According to PBEsol, Sc incorporated on the Ti sublattice (site 2 of 2) in Ti3HfO8 [#21] (1 in every 9 substituted) has a calculated widest band gap in the vicinity of the Fermi level of 2.294 eV and a calculated electronic gap between occupied and empty levels of 0.000 eV.